Computed values

When CH3C(O)NC adsorbed on Rh(111) is calculated with RPBE//rev-vdW-DF2 (remark: the same calculation in rev-vdW-DF2 missed its lab check), the ΔE_form (ref. CH4(g), NH3(g), H2O(g), H2(g)) is 4.65 eV.